When CuZrH6 (space group R-3m) is calculated with DFT (PBE), the V/N is 6.6 Å^3/atom. We ran DFT (PBEsol) on LiRhIn2 (space group Fm-3m) and found that its V/N is 16.6 Å^3/atom.